DFT results

| Compound | Symmetry | Theory | Remark | Formation energy [eV atom⁻¹] |
|---|---|---|---|---|
| ordered LiMg0.5Zn0.5N | R3m | DFT-r2SCAN | - | -0.59 |
| Zr-Ag compound ZrAg4 | Immm | r2SCAN+SOC | doubtful: it includes the strain energy of another functional's geometry | -0.02 |
| titanium niobium telluride (Ti2NbTe6) | C2/m | DFT (LDA) | doubtful: it includes the strain energy of another functional's geometry | -0.59 |
| Ca3PClIBr | Pmmm | DFT-r2SCAN | - | -2.03 |
| yttrium niobium silicide (YNbSi) | I4/mmm | DFT-HSE06 | doubtful: it includes the strain energy of another functional's geometry | -0.70 |
| ZrMnPt2 | I-4m2 | DFT-HSE06 | doubtful: it includes the strain energy of another functional's geometry | -0.97 |
| beryllium zinc telluride (BeZnTe2) | I-42d | vdW-DF-cx | doubtful: it includes the strain energy of another functional's geometry | -0.37 |
| Na2LaSbTe3S | Pm | PET-OMAD-S (machine-learned potential) | - | -0.94 |